Computed values

compound & theory & remark & result \\
\hline
SiO$_2$-Al$_2$O$_3$-Y$_2$O$_3$ glass (molar ratio 70.6:26.2:3.2) & a learned potential & - & density 2.571 g cm⁻³; number density 72.72 atoms/nm³; mean coordination of the cations 4.21 \\
amorphous Sn11Se45Te44 & r²SCAN+rVV10 & a learned potential made the glass & density 5.165 g cm⁻³; elastic modulus 17.2 GPa; average number of nearest neighbors per atom 2.37; bond length (mean) 2.641 angstrom; energy of formation from the elements -0.0168 eV per atom \\
ZnO-GeO$_2$-WO$_3$ glass (molar ratio 57:23:20) & r²SCAN+rVV10 & a learned potential made the glass & density 5.767 g cm⁻³; elastic modulus 73.7 GPa; average cation coordination 4.61; bond length (mean) 1.916 angstrom; energy of formation from the elements -1.84 eV per atom \\
non-crystalline Fe$_{58}$B$_{20}$Co$_{14}$W$_8$ & r2SCAN & a learned potential made the glass & density 8.866 g cm⁻³; average number of nearest neighbors per atom 12.2; bond length (mean) 2.492 angstrom; energy of formation from the elements 0.0764 eV per atom \\
non-crystalline Co$_{40}$Fe$_{35}$Nb$_{17}$Ta$_8$ & r2SCAN & a learned potential made the glass & density 9.386 g cm⁻³; average number of nearest neighbors per atom 12.6; bond length (mean) 2.657 angstrom; energy of formation from the elements 0.0842 eV per atom \\
non-crystalline Ni$_{40}$Fe$_{36}$B$_{24}$ & r2SCAN & a learned potential made the glass & density 7.759 g cm⁻³; average number of nearest neighbors per atom 12.0; bond length (mean) 2.404 angstrom; energy of formation from the elements -0.0443 eV per atom \\
non-crystalline Co$_{83}$B$_{17}$ & r2SCAN & a learned potential made the glass & density 8.483 g cm⁻³; average number of nearest neighbors per atom 12.2; bond length (mean) 2.418 angstrom; energy of formation from the elements 0.0514 eV per atom \\
Si$_{0.69}$Al$_{0.24}$Ca$_{0.07}$O$_{1.27}$N$_{0.36}$ glass & r²SCAN+rVV10 & a learned potential made the glass & density 2.654 g cm⁻³; elastic modulus 108 GPa; average cation coordination 4.20; bond length (mean) 1.778 angstrom; energy of formation from the elements -2.58 eV per atom \\
amorphous Al40.5Y30Si29.5 oxide & a learned potential & - & density 3.487 g cm⁻³; number density 76.98 atoms/nm³; mean coordination of the cations 4.911 \\
Sb$_{50}$Se$_{27}$S$_{23}$ glass & r²SCAN+rVV10 & a learned potential made the glass & density 5.009 g cm⁻³; elastic modulus 21.9 GPa; average number of nearest neighbors per atom 2.59; bond length (mean) 2.641 angstrom; energy of formation from the elements -0.133 eV per atom \\
glassy Si₂₀B₉.₂Y₉.₂O₄₉.₂N₁₂.₃ & r²SCAN+rVV10 & a learned potential made the glass & density 3.215 g cm⁻³; elastic modulus 91.4 GPa; average cation coordination 4.34; bond length (mean) 1.854 angstrom; energy of formation from the elements -2.68 eV per atom \\
amorphous Ge17Se50Te33 & r²SCAN+rVV10 & a learned potential made the glass & density 4.792 g cm⁻³; elastic modulus 17.0 GPa; average number of nearest neighbors per atom 2.41; bond length (mean) 2.509 angstrom; energy of formation from the elements -0.0512 eV per atom \\
non-crystalline Fe$_{48}$Co$_{29}$B$_{23}$ & r2SCAN & a learned potential made the glass & density 7.648 g cm⁻³; average number of nearest neighbors per atom 12.2; bond length (mean) 2.433 angstrom; energy of formation from the elements -0.00614 eV per atom \\
ZnO-GeO$_2$-WO$_3$-Al$_2$O$_3$ glass (molar ratio 51.3:28.7:17.4:2.6) & r²SCAN+rVV10 & a learned potential made the glass & density 5.312 g cm⁻³; elastic modulus 68.8 GPa; average cation coordination 4.47; bond length (mean) 1.891 angstrom; energy of formation from the elements -1.88 eV per atom \\
PbO-TiO$_2$-Bi$_2$O$_3$ glass (molar ratio 51.5:45.4:3.1) & r²SCAN+rVV10 & a learned potential made the glass & density 6.766 g cm⁻³; elastic modulus 49.7 GPa; average cation coordination 5.24; bond length (mean) 2.218 angstrom; energy of formation from the elements -2.37 eV per atom \\
amorphous Zn54Ga21W20Sn5 oxide & r²SCAN+rVV10 & a learned potential made the glass & density 5.786 g cm⁻³; elastic modulus 69.8 GPa; average cation coordination 4.56; bond length (mean) 1.934 angstrom; energy of formation from the elements -1.87 eV per atom \\
non-crystalline Fe$_{77}$B$_{12}$Ta$_{11}$ & r2SCAN & a learned potential made the glass & density 9.026 g cm⁻³; average number of nearest neighbors per atom 12.4; bond length (mean) 2.565 angstrom; energy of formation from the elements 0.0748 eV per atom \\
amorphous Ga87In7Sn6 oxide & r²SCAN+rVV10 & a learned potential made the glass & density 5.481 g cm⁻³; elastic modulus 117 GPa; average cation coordination 4.77; bond length (mean) 1.927 angstrom; energy of formation from the elements -1.97 eV per atom \\
non-crystalline Ca$_{70}$Zr$_{22}$Co$_8$ & r2SCAN & a learned potential made the glass & density 2.443 g cm⁻³; average number of nearest neighbors per atom 12.1; bond length (mean) 3.650 angstrom; energy of formation from the elements 0.131 eV per atom \\
amorphous Si57Al30Y13 oxynitride with 15% N & r²SCAN+rVV10 & a learned potential made the glass & density 3.025 g cm⁻³; elastic modulus 108 GPa; average cation coordination 4.39; bond length (mean) 1.828 angstrom; energy of formation from the elements -2.81 eV per atom \\
Lu$_2$O$_3$-HfO$_2$-Ta$_2$O$_5$ glass (molar ratio 29:55.1:15.9) & r²SCAN+rVV10 & a learned potential made the glass & density 9.013 g cm⁻³; elastic modulus 123 GPa; average cation coordination 6.24; bond length (mean) 2.133 angstrom; energy of formation from the elements -3.59 eV per atom \\
SiO$_2$-K$_2$O-P$_2$O$_5$ glass (molar ratio 77.3:18.4:4.3) & r²SCAN+rVV10 & a learned potential made the glass & density 2.237 g cm⁻³; elastic modulus 39.8 GPa; average cation coordination 4.69; bond length (mean) 2.112 angstrom; energy of formation from the elements -2.80 eV per atom \\
amorphous Si29Ge26Se45 & r²SCAN+rVV10 & a learned potential made the glass & density 3.870 g cm⁻³; elastic modulus 32.4 GPa; average number of nearest neighbors per atom 3.09; bond length (mean) 2.388 angstrom; energy of formation from the elements -0.146 eV per atom \\
SiO$_2$-Al$_2$O$_3$ glass (molar ratio 83:17) & a learned potential & - & density 2.320 g cm⁻³; number density 69.45 atoms/nm³; mean coordination of the cations 4.041 \\